| compound | symmetry | theory | lowest thermal expansion in any direction at 300 K by HSE06 [10⁻⁶/K] | size of the thermal expansion along the axis that changes most at 300 K by HSE06 [10⁻⁶/K] |
|---|---|---|---|---|
| Mg4P6N12Te | P63mc | first-order quasi-harmonic phonons in HSE06 (with r2SCAN's k-mesh correction) | 0.5 | 2 |